Q: What does rev-vdW-DF2 give for an adlayer of CH on Si-terminated NbSi2(10-12) (1.53 nm² cell) (remark: the surface itself rearranges)?
A: The WF at 7.8 per nm² is 4.18 eV, the mean Bader partial charge summed over each adsorbate, at 7.8 adsorbates per square nanometer is -1.65 e, the WF at 9.8 per nm² is 4.18 eV, the mean Bader partial charge summed over each adsorbate, at 9.8 adsorbates per square nanometer is -1.63 e, the WF at 10.4 per nm² is 4.08 eV and the mean Bader partial charge summed over each adsorbate, at 10.4 adsorbates per square nanometer is -1.66 e.